DFT results

| compound | space group | case | theory | remark | result |
|---|---|---|---|---|---|
| native oxide of molybdenum, modeled as amorphous MoO₃ with 4.1 OH per nm² | - | reaction O-H* + MoO2Cl2 → O-MoO2Cl* + HCl at a full inhibitor layer of (dimethylamino)trimethylsilane (bound by SiMe3(NMe2) + H* → SiC3H9* + C2H7N; 2.7 per nm²), 1.46 nm² cell, gas at 10 Pa | transition-state theory on ωB97M-V//r2SCAN+rVV10 | not checked against measurements; a surface atom is drawn up, over an unknown barrier; from a constrained structure, not a true saddle; one patch of a glass that a learned potential made; the products lie above the transition state; with estimated vibrations | log₁₀ of the net reaction rate per surface site (s⁻¹) at 250 °C, side reactions ignored -0.3; log₁₀ of the net reaction rate per surface site (s⁻¹) at 400 °C, side reactions ignored -0.5; log₁₀ of the net reaction rate per surface site (s⁻¹) at 550 °C, side reactions ignored -0.6 |
| amorphous form of InGaZnO₄ | - | Zn atom (bonded to 5 O; to 4 O without the defect; 2.41 Å from the defect) at interstitial H (charge -1; as a hydroxyl; nearest metals Zn at 2.2 Å, Zn at 2.4 Å, In at 2.8 Å, Ga at 2.9 Å and Zn at 3.1 Å) | HSE06 on r2SCAN geometries | such values missed their lab check; a learned potential made the glass; metals trap two of the electrons, and in HSE06 such forms are almost never as stable as charge +1; includes a lasting rearrangement of the glass | ⁶⁷Zn quadrupole coupling C_Q (eQV_zz/h) 43.6 MHz |
| Cl-terminated Si(001)-(2×1) under −3.0% in-plane strain | - | reaction GeH4(g) + Cl* → H* + GeH3Cl(g) (exchange with a surface group; the two bonds swap partners) at a surface Si atom, 2.22 nm² cell | RPBE//r2SCAN+rVV10 | not checked against measurements | surface reaction barrier from the adsorbed reactant, E_act 2.24 eV; apparent activation energy (TS relative to the separated reactants) 2.32 eV; reverse barrier from the adsorbed products 1.07 eV |
| gas-phase dissociation Si(OH)(OtBu)3 → Si(OtBu)3 + OH | - | - | ωB97M-V//ωB97X-D3(BJ) | not checked against measurements | energy required to break the bond at T = 0 K 5.99 eV |
| amorphous InGaZnO_x (In/Ga/Zn molar ratio 1/3/6) | - | H atom (of a hydroxyl; nearest O at 1.002 and 1.61 Å; its O has Zn at 2.02 Å (which has 4 O), In at 2.20 Å (6 O), In at 2.26 Å (6 O)) at interstitial H (charge -1; as a hydroxyl; nearest metals Zn at 2.4 Å, Zn at 2.7 Å, In at 2.7 Å, In at 2.7 Å and In at 2.8 Å) | r2SCAN meta-GGA | such values missed their lab check, which had only other elements; a learned potential made the glass; metals trap two of the electrons, and in HSE06 such forms are almost never as stable as charge +1; includes a lasting rearrangement of the glass | nuclear quadrupole coupling constant C_Q of ²H 0.185 MHz; electric field gradient asymmetry parameter 0.05 |
| gallium arsenide | - | Te substituting for As (Te(As)), charge +1, no free-carrier scattering | r2SCAN + T-matrix and Boltzmann transport | this method missed its lab check on dopants that give free carriers; the defect's scattering is probably a little low | kL (300 K, defect conc. 1e17 cm⁻³) 42.6 W/m-K; κ_lat(300 K) at a defect concentration of 1×10¹⁸ cm⁻³ 42.4 W/m-K; lattice thermal conductivity at 300 K for a defect concentration of 1 × 10¹⁹ cm⁻³ 41.0 W/m-K; κL at 300 K with 1 × 10²⁰ defects/cm³ 32.4 W/m-K; lattice thermal conductivity (LTC) with 1 × 10^21 defects/cm^3 at T = 300 K 16.0 W/m-K |
| a free-standing (001) film of 6 cation layers cut from tetragonal (P42/nmc) HfO2 | - | indexed on a 3.6 × 3.6 × 5.2 Å cell, 2×1 cell, bare | r2SCAN+rVV10 | not checked against measurements; it may have no barrier to the lower form; only metastable | avg. cation Bader charge, cation layer no. 1 from surface, avg. of both faces 2.58 e; avg. cation Bader charge, cation layer no. 2 from surface, avg. of both faces 2.65 e; avg. cation Bader charge, cation layer no. 3 from surface, avg. of both faces 2.66 e |
| β-Si3N4(0001) with 6.0 NH2 and 6.0 NH per nm² | - | surface N atom (bonded to H and Si, and to Si of the adsorbate; donating an H bond to N; level with the adsorbate-free surface's top heavy atom) beside the adsorbed product of the step N-H* + SiMe2(NMe2)2 → N-SiMe2(NMe2)* + HNMe2, coverage 0.67 per nm² | PBEsol ΔSCF on r2SCAN+rVV10 geometries | its lab check passed, but had no case like this; the product may have lower forms | nitrogen 1s ionisation energy referred to the adsorbate-free surface's vacuum level after calibration against a single measured line 401.21 eV; binding energy offset of the nitrogen 1s photoemission peak from the substrate's own peak 0.66 eV |
| amorphous SiO2 with 4.1 OH per nm² | - | band of the rock of CH3 bonded to N (mixed with the N-C stretch of CH2 bonded to C and N; rock of CH3 bonded to C; the higher in wavenumber of 2 such; 2 modes per cell) at the reacting site after the step O-H* + Hf(NEtMe)4 → O-Hf(NEtMe)3* + HNEtMe, 1.5 nm² cell | rev-vdW-DF2 | not checked against measurements; one small patch, and a learned potential made the glass; the product may have lower forms | IR intensity per cell with the field normal to the surface 0.8 km/mol |
| monoclinic HZO | Pc | F–Si complex (F(O)–Si(Hf)), polar orthorhombic phase, Hf and Zr in alternate (001) planes, charge -1, on the O site with 2 Hf at 2.13 to 2.25 Å and 2 Zr at 2.13 to 2.26 Å, atom: Si with 3 O at 1.73 to 1.80 Å, part of the defect | PBEsol ΔSCF on r2SCAN geometries | such values missed their lab check; the frozen core may make Si's shifts 10 to 20% too large | Si 2p core-level binding energy shift relative to substitutional Si on the Hf site in charge state 0 -2.52 eV |
| the gas-phase reaction Ir(EtCp)(C2H4)2 → Ir(C2H4)2 + EtCp | - | - | r2SCAN-D4//PBE0-D3(BJ) | not checked against measurements | bond strength as the dissociation enthalpy at T = 298 K 331.7 kJ mol⁻¹ |
| interstitial F in amorphous In-Ga-Zn oxide (In:Ga:Zn = 2:1:2) | - | charge -1, as a fluoride ion, with F bonded to In at 2.13 Å, In at 2.32 Å | r2SCAN meta-GGA | a learned potential made the glass | highest local vibrational mode frequency of the defect (harmonic, frozen host) 404 cm^-1; net Bader charge of that fluorine atom -0.82 e |
| free film of body-centred tetragonal (P42/mnm) AlN | - | bare, from bulk and surface energies alone | LDA on r2SCAN+rVV10 geometries | the same calculation in r2SCAN+rVV10 missed its lab check | thickness below which it is more stable than the wurtzite (P63mc) phase (at that phase's density) 2.2 nm |
| a-Al₂O₃ slab with 7.2 surface OH per nm² | - | reaction GaCl3 → GaCl2* + Cl*, 1.11 nm² cell | ωB97M-V//r2SCAN+rVV10 | not checked against measurements; one patch of a glass that a learned potential made; other bonds change too; the slab has a lower form | final-state energy with products adsorbed, relative to reactants at infinite separation -1.99 eV |
| the gas-phase oxidative addition Co(CO)3 + Si2H6 → Co(SiH3)2(CO)3 | - | - | PW6B95-D3(BJ)//ωB97X-D3(BJ) | the same calculation in ωB97M-V missed its lab check on activation energies | activation enthalpy at 298 K relative to the separated reactants on the doublet surface -25.1 kJ mol⁻¹ |
| clean Ni(111) | - | ordered monolayer of the thiol C4H10S (R-SH → RS* + ½ H2, R = butyl), 5.5 molecules per nm², 2 per cell | optB88-vdW on rev-vdW-DF2 geometries | not checked against measurements; noisy by about 0.05 eV | surface work function prior to functionalisation 5.38 eV |
| an N dangling bond (backed by two Si) near the interface of Si4O5N2 on Si(001) | - | 4.5 Å into the amorphous Si4O5N2 from interface 2 | HSE06 hybrid DFT | one site in one model | net magnetic moment (spin only) in charge state -1 0.00 Bohr magnetons; nearest-neighbor distance of the N atom, to Si, charge state -1 1.626 angstrom; IAO charge on the nitrogen atom (q = -1) -1.20 e |
| orthorhombic Pca2_1 ZrO₂ with La and Y on 3.12% and 3.12% of the cation sites and compensating V_O on 1.56% of the O sites | - | stress-free, one quasi-random Zr30LaYO63 cell, uniform polarization reversal with oxygen crossing the cation planes, through Pbcm | DFT-LDA | not checked against measurements | ferroelectric switching barrier 125.5 meV per formula unit; energy of the switched state relative to the initial state, with the dopant sites unchanged -2.6 meV per formula unit; ferroelectric polarization Ps along c, half of the total reversal 2P_s 65.4 μC/cm² |
| the reaction NH3* + O* → NH2* + OH* on Si-terminated NiSi2(111) | - | - | rev-vdW-DF2 | not checked against measurements | reaction energy with each species adsorbed separately -1.05 eV |
| dissociation step *Zn(C₂H₅)₂ → *Zn(C₂H₅) + *C₂H₅ on Zn/Mo(110) with 14.3 Zn atoms per nm² already on the surface | - | 1.12 nm² cell | optB88-vdW//rev-vdW-DF2 | the same calculation in rev-vdW-DF2 missed its lab check on clean surfaces' barriers | barrier height from the adsorbed reactant to the transition state 0.12 eV; saddle-point energy with respect to the gaseous reactant -0.61 eV; ΔETS relative to the clean surface (gas-phase reference for both) 1.09 eV |
| hexagonal Au1 In1 Y1 | P6̄2m | r2SCAN structure | r2SCAN + Boltzmann transport with a constant mean free path | this method missed its lab check; so anisotropic that a polycrystal's value can lie far from the mean | ordinary Hall coefficient R0 at 295 K in a weak field parallel to a (negative for electron-like carriers) 3.21 ×10⁻¹⁰ m³/C; normal Hall coefficient at 295 K in a weak magnetic field parallel to c (negative for n-type conduction) 46.6 ×10⁻¹⁰ m³/C; orientation-averaged normal Hall coefficient at 295 K (low field, negative for n-type conduction) 17.7 ×10⁻¹⁰ m³/C |
| wurtzite GaN | P63mc | interstitial Cl, with the pure elements as reservoirs | r2SCAN with HSE06 band edges | a lower state may be missing; not checked against measurements | energy of defect formation with the Fermi level at the gap centre 5.93 eV; favoured charge state with the Fermi energy at the middle of the band gap 1 e |
| saddle point for the gas-phase WO₂Cl₂ + SiH₄ → WH(O)(SiH₃O)Cl₂ addition | - | singlet path | ωB97X-D3(BJ) | - | imaginary frequency magnitude 292 cm^-1; W–Si bond length (additional bond between the reactants) 2.84 angstrom; Mayer bond index of the additional W–Si bond joining the two reactants 0.25; total Hirshfeld charge of the reactant 1 fragment -0.08 e |
| aqueous conversion of [VCl2(OH)(H2O)3] (octahedral, triplet) to [VCl2(OH)(H2O)2] (trigonal bipyramidal, triplet) | - | balanced by liquid water | LC-ωPBE-D3(BJ)/SMD//B3LYP-D4 with no outer waters | not checked against measurements | standard free energy change ΔG° at 25 °C 10.8 kJ mol⁻¹ |